At the ωB97M-V//r2SCAN+rVV10 level, the reaction N-H* + MgCp2 → N-Mg(C5H5)* + CpH (first ligand exchange) on β-Si3N4(0001) with 6.0 surface NH2 and 6.0 surface NH species per square nanometre (slab model with a 1.50 nm² lateral cell) (remark: r2SCAN+rVV10 missed its lab check on barriers; a higher saddle may lie on the way) shows an activation barrier relative to the adsorbed state of 1.53 eV, a saddle-point energy relative to the separated reactants of 0.73 eV and a backward barrier from the adsorbed products of 0.44 eV.
At the DFT (LDA) level, CaTiO3 in the perovskite structure with 1 Y and 1 Al substituting for Ca and Ti, respectively, per 8 f.u. (single SQS, zero stress, space group P1, pseudocubic axes with a ≤ b ≤ c) (remark: not checked against measurements; includes local shifts around the defects) shows a mean Ti polar displacement along the a axis of 0.005 angstrom, a mean Ti polar displacement along the b axis of 0.008 angstrom and an average polar displacement of Ti along c of 0.014 angstrom.